hybrid DFT (HSE06) predicts that the (100) surface of Mg₃S₂Se (Immm) (9.3 Å film) has a nearest-neighbor distance averaged over all atoms of 2.523 Å, a film thickness t from the outermost nuclear positions of 7.761 Å and a closest atom–atom distance of 2.447 Å.
DFT (PBEsol) gives the (010) surface of Si₂CGe (C2/m) (8.8 Å film) a nearest-neighbor distance averaged over all atoms of 1.934 Å, a film thickness t from the outermost nuclear positions of 8.294 Å and a closest atom–atom distance of 1.363 Å.